formula, space group, case, observed, theory, remark, result
HfCSi2Te8, #156, -, -, r2SCAN, -, average DOS within approximately ±0.4 eV of the Fermi level 0.606 states/eV per atom
Ti4Si3Ge, Pmmm, +2% biaxial strain in the (010) plane, -, optB88-vdW, -, average DOS within approximately ±0.4 eV of the Fermi level 0.592 states/eV per atom
Co3NiSi8, #221, "-4.5% biaxial strain in the (110) plane, other dimensions held", -, PW91, doubtful, average DOS within approximately ±0.4 eV of the Fermi level 0.263 states/eV per atom
G-phase Zr6Co7Al16, -, -1% uniaxial strain along [001], -, PBEsol, -, average DOS within approximately ±0.4 eV of the Fermi level 0.702 states/eV per atom; strain energy E_s -0.546 meV atom⁻¹; longitudinal stress in uniaxial tension (+) or compression (−) -0.575 GPa
ZrTiN2, #12, -, -, PBEsol, -, average DOS within approximately ±0.4 eV of the Fermi level 0.398 states/eV per atom
Y5Sb3, #193, -, -, WC, -, average DOS within approximately ±0.4 eV of the Fermi level 0.760 states/eV per atom
V5B2Si, I4/mcm, -, -, PBEsol, -, average DOS within approximately ±0.4 eV of the Fermi level 0.478 states/eV per atom
Hf4AuCuAl6, #12, -, -, PBEsol, -, average DOS within approximately ±0.4 eV of the Fermi level 0.642 states/eV per atom
iron, #139, -1.5% biaxial strain in the (001) plane, "unstrained Fe (γ, Fm-3m): ordered moment 0.7 μB (for Fe, neutron diffraction)", r2SCAN, -, average DOS within approximately ±0.4 eV of the Fermi level 1.012 states/eV per atom; largest single-site spin moment (m_max) 2.357 Bohr magnetons; strain energy E_s 3.004 meV atom⁻¹; direction-averaged in-plane stress σ_ip (positive for tension) -4.298 GPa
AgBi2, #11, -, -, PBE, -, average DOS within approximately ±0.4 eV of the Fermi level 0.403 states/eV per atom
BaHf2W2S6, #123, -, -, PBEsol, -, average DOS within approximately ±0.4 eV of the Fermi level 0.286 states/eV per atom
Bi2Sr2MgCu2O8, #139, -, -, PBE+D3(BJ), doubtful, average DOS within approximately ±0.4 eV of the Fermi level 0.165 states/eV per atom